formula	space group	system	functional	result
monoclinic ordered Ge0.5Sn0.5O2	P21/c	-	PBEsol0+SOC	calculated direct band gap 3.694 eV
cubic Rb2NaAlCl6	Fm-3m	-	GW (G0W0 from HSE06)	calculated direct band gap 7.599 eV; median of the optical transition energies 13.64 eV
trigonal Cd3SSe2	P3m1	-	revM11	calculated direct band gap 5.959 eV
rhombohedral ordered PbSe0.8Te0.2	R-3m	pressure: 2 GPa	HISS	calculated direct band gap 0.822 eV
In2GeTe	I-42d	-0.8% biaxial strain in the (001) plane	HSE06 hybrid DFT	calculated direct band gap 0.435 eV
GeSi2	Imma	+0.5% uniaxial strain along [010]	GFN1-xTB (tight binding)	calculated direct band gap 0.669 eV
tetragonal Li2SrSiO4	I-42m	-	AM05	calculated direct band gap 5.624 eV
rhombohedral ordered In0.4Al0.6N	R3m	pressure: 5 GPa	evGW@r²SCAN	calculated direct band gap 2.456 eV